HSE06-D3(BJ)//r2SCAN+rVV10 gives the etch step *ZnF2 + *O + HF(g) + HF(g) → *ZnF2-F + *O-H + HF(g), where F is shared with Zn and Zn (HF splitting its H-F bond over ZnF2 and O, with a second HF as the proton's relay) on fluorinated wurtzite ZnO(0001) with 5.6 F per nm² in bridging sites (supercell cross-section 1.08 nm²) (remark: not checked against measurements; other bonds change too; the polar slab has an unscreened field; the product isn't quite the equation's) a reaction energy ΔE_r (free reactants → free products) of -0.73 eV, a ΔE_rxn from isolated reactants to adsorbed products (before desorption) of -1.53 eV and a desorption energy E_des of the volatile product of 0.80 eV.
PBE0-D3(BJ) on r2SCAN+rVV10 geometries gives the reaction Si-O + H2 → Si-H + H-O of one molecule with one Si-O bond in glassy SiO_x at x = 1.75 (Si40O70 structural model) (single bond of length 1.65 Å chosen for a low saddle-point energy, nearest neighbours 2 O and 2 Si for the attacked Si and 2 Si for the leaving O, angle at the latter 146°) (remark: the same calculation in r2SCAN+rVV10 missed its lab check on reaction energies; the glass is a bond-switching model) a net reaction energy E_rxn (reference: molecule in vacuum and empty glass matrix, negative values favorable) of 1.04 eV.
rev-vdW-DF2 gives the reaction cyclo[C(CH2CH3)CH2CH2CH2CH2]* → cyclo[C(CH2CH3)CH2CH2CH2CH]* + H* on Al-terminated Ni2Al3(10-11) (remark: not checked against measurements) a ΔE_rxn (species adsorbed separately) of -0.36 eV.
r2SCAN+rVV10//rev-vdW-DF2 predicts that the surface reaction MoO2(HBr)(NH)Br(ads) → MoO2(NH)Br(ads) + HBr(ads) on Mo/N-terminated β-Mo2N(001) (remark: this method puts whole depositions too far uphill; the program warned about an electronic state) has a ΔE_rxn (species adsorbed separately) of -0.15 eV.
RPBE//rev-vdW-DF2 gives CH3CHCH2N(CH3)CH3* → CH3CHCH2* + N(CH3)2* on the Al/Cu-terminated θ-CuAl2(101) surface (remark: not checked against measurements) a ΔE_rxn (species adsorbed separately) of -0.25 eV.
rev-vdW-DF2 predicts that the reaction Al(CH3)3* → Al(CH3)2* + CH3* on Al-terminated γ-TiAl(110) precovered with 3.7 CH3CH(CH3)O per nm² (cell cross-section 1.37 nm^2) (remark: this method puts whole depositions too far uphill; an adsorbed state may be short-lived; it may split as it lands; the layer rearranges into a higher form than its reference, and a lower one may exist; the search may have missed a lower arrangement of the layer) has a ΔE_rxn (species adsorbed separately) of -0.93 eV.
rev-vdW-DF2 gives the reaction Ir(EtCp)* + O* → Ir* + cyclo[C(CH2CH3)(O)CHCHCHCH]* on Ir(100) (remark: this method puts whole depositions too far uphill) a ΔE_rxn (species adsorbed separately) of 0.67 eV.
rev-vdW-DF2 predicts that OC(O)CHCO* → CHC(O)O* + CO* on Rh(100) (remark: not checked against measurements) has a ΔE_rxn (species adsorbed separately) of -0.36 eV.
RPBE//r2SCAN+rVV10 predicts that the ligand transfer F* + AlCl2(CH3) → Cl* + AlFCl(CH3), which hands Cl to a top Hf atom (originally bonded to 5 F and 3 O) on F-terminated m-HfO2(-111) (18.3 F nm⁻²) (1.31 nm^2 surface supercell) (remark: not checked against measurements; other bonds change too; the starting site has a lower form; the surface is metastable, as it has a lower form) has a ΔE_r from the lowest-energy bound state found to the separated products of 0.80 eV.
r2SCAN+rVV10//rev-vdW-DF2 gives SiCl2SiCl3* dissociating to SiCl3* + SiCl2* on Si/Ti-terminated C54 TiSi2(131) in the a < b < c axis convention (remark: not checked against measurements) a ΔE_rxn (species adsorbed separately) of -1.66 eV.
r2SCAN+rVV10 predicts that the reaction WF6 → WF5* + F* (dissociative adsorption) on Co(0001) clean surface (periodic surface cell, 0.84 nm²) (remark: not checked against measurements) has a reaction energy from separated reactants to product of -0.95 eV and a reaction energy at the most stable site found, from separated reactants to product of -1.27 eV.
r2SCAN+rVV10//rev-vdW-DF2 gives the reaction cyclo[CH2CH2CH2CH2CH]* → cyclo[CH2CH2CH2CHCH]* + H* on Mo/Si-terminated tetragonal MoSi2(110) (remark: not checked against measurements) a ΔE_rxn (species adsorbed separately) of -0.04 eV.
optB88-vdW//rev-vdW-DF2 gives adsorbed Si3H8 → adsorbed SiH3SiHSiH3 + adsorbed H on Co/Si-terminated CoSi(100) bearing 1.3 iPr-amd ligands per nm² (1.56 nm² cell, iPr-amd: N,N'-diisopropylacetamidinate) (remark: not checked against measurements; an adsorbate has partly split; an adsorbed state may be short-lived; it may split as it lands) a ΔE_rxn (species adsorbed separately) of 0.20 eV.
r2SCAN+rVV10//rev-vdW-DF2 gives the HfSi(210) surface reaction Si3H8* → SiH3SiH2SiH2* + H* (Si-terminated slab, cell edges b < c < a) (remark: not checked against measurements; an adsorbate has partly split) a ΔE_rxn (species adsorbed separately) of -0.29 eV.
r2SCAN+rVV10 predicts that the etch step H(g) → H (on its neighbour Ge), with the surface's Ge-Ge parted (the first reaction of H• near the Si-Ge back bond of (*Ge)(*Si)SiH2; once the site has reacted with 1 H2) on Si0.5Ge0.5(100)(2×1) with one H per dimer atom (near the site: one Ge atom starts bonded to Si at 2.39, Ge at 2.43, Ge at 2.44, Ge at 2.45 Å, 1.22 nm² cell) (remark: not checked against measurements; one random arrangement of the alloy) has a reaction energy relative to the separated reactants of -0.89 eV.
optB88-vdW//rev-vdW-DF2 predicts that dissociation of adsorbed Si2H6 into 2 SiH3* on Si-terminated tetragonal WSi2(112) precovered with 16.9 F atoms nm⁻² (cell cross-section 1.24 nm^2) (remark: not checked against measurements; the surface itself rearranges; the layer rearranges into a lower form than its reference; the layer rearranges into a higher form than its reference, and a lower one may exist; the layer has a lower arrangement that the search missed; may include a further rebuilding of the surface) has a ΔE_rxn (species adsorbed separately) of 0.80 eV.
rev-vdW-DF2 on r2SCAN+rVV10 geometries gives the reaction Ti-O + HCl → Ti-Cl + H-O of one molecule with one Ti-O bond in amorphous phase of SrTiO3 (single site picked for low TS energy, d(Ti–O) = 1.79 Å, attacked Ti coordination 5 O, leaving O coordination 2 Ti + 1 Sr, angles to the bond at that O = 106°, 157°) (remark: the same calculation in r2SCAN+rVV10 missed its lab check on reaction energies; a learned potential made the glass; other bonds change too; the search is unsure in glasses with a metal; the molecule falls apart with no barrier; the attacked bond doesn't fully break) a net reaction energy E_rxn (reference: molecule in vacuum and empty glass matrix, negative values favorable) of -0.68 eV.
rev-vdW-DF2 predicts that the reaction ZrCl3* → ZrCl2* + Cl* on Al-terminated D023-ZrAl3(110) (remark: this method puts whole depositions too far uphill) has a ΔE_rxn (species adsorbed separately) of -0.16 eV.
PBE0-D3(BJ) on r2SCAN+rVV10 geometries gives the reaction Si-O + CH3OH → Si-OCH3 + H-O of one molecule with one Si-O bond in organosilicate glass (SiCOH) with one methyl group to each Si (modelled as Si22C22O33H66) (at one 1.63 Å bond picked for a low transition state, with the attacked Si bonded to 3 O and 1 C, and the leaving O to 2 Si at an angle of 132° to the bond) (remark: the same calculation in r2SCAN+rVV10 missed its lab check on reaction energies; the glass is a bond-switching model) a net reaction energy E_rxn (reference: molecule in vacuum and empty glass matrix, negative values favorable) of 0.10 eV.
rev-vdW-DF2//r2SCAN+rVV10 gives the etch step *AlF + *O + HF(g) + H2O(g) → *AlF-F + *O-H + H2O(g) (HF splitting its H-F bond over AlF and O, with H2O as the proton's relay) on amorphous Al2O3 surface with 7.2 fluorine atoms per square nanometer (at a site with one Al, initially bonded to F at 1.78 Å and to O at 1.80, 1.88, 1.88 and 1.88 Å, 1.11 nm² cell) (remark: not checked against measurements; a surface atom is also pulled from its site; one patch of a glass that a learned potential made; one site of one small amorphous model; the surface is metastable, as it has a lower form) a reaction energy ΔE_r (free reactants → free products) of -1.35 eV, a ΔE_rxn from isolated reactants to adsorbed products (before desorption) of -2.27 eV and a desorption energy E_des of the volatile product of 0.92 eV.
r2SCAN+rVV10 predicts that the etch step (*Si)2SiF2 + Br(g) → (*Si)SiBrF2 + *Si• (Br• breaking the Si-Si back bond; once the site has reacted with 1 F2) on (111) surface of silicon with one F atop every top-layer Si atom (1.15 nm^2 surface supercell) (remark: not checked against measurements; an adsorbed atom starts beneath the surface; the path was followed in a higher electronic state; without the halogen atom's spin-orbit coupling) has a reaction energy relative to the separated reactants of -1.75 eV.
r2SCAN+rVV10 predicts that the reaction Si-O + H2 → Si-H + H-O of one molecule with one Si-O bond in amorphous SiOₓ with x = 1.5 (modelled as Si44O66) (at one 1.66 Å bond picked for a low transition state, with the attacked Si bonded to 2 O and 2 Si, and the leaving O to 2 Si at an angle of 147° to the bond) (remark: this method missed its lab check on reaction energies; the glass is a bond-switching model) has a net reaction energy E_rxn (reference: molecule in vacuum and empty glass matrix, negative values favorable) of 0.97 eV.
r2SCAN+rVV10 predicts that the reaction W-O + H2 → W-H + H-O of one molecule with one W-O bond in amorphous phase of WO3 (representative scissile bond of 1.83 Å, attacked W center 6-fold coordinated by O, departing O 2-fold by W with a bond angle of 112°) (remark: this method missed its lab check on reaction energies; a learned potential made the glass; its cells are open ones, with large voids; the search is unsure in glasses with a metal; reducing the cations instead may be far more favourable; the attacked bond doesn't fully break) has a net reaction energy E_rxn (reference: molecule in vacuum and empty glass matrix, negative values favorable) of 0.83 eV.
HSE06-D3(BJ)//r2SCAN+rVV10 gives the reaction O-H* + InMe3 → O-InMe2* + CH4 (first ligand exchange) on dried amorphous SiO2, with strained, exposed Si and 1.4 free OH per nm² (1.45 nm² cell) (remark: not checked against measurements; one patch of a glass that a learned potential made) a reaction energy after byproduct desorption, relative to the separated reactants of -1.70 eV, an E(adsorbed products before desorption) − E(separated reactants) of -1.84 eV and an E_des of the gas-phase product of 0.14 eV.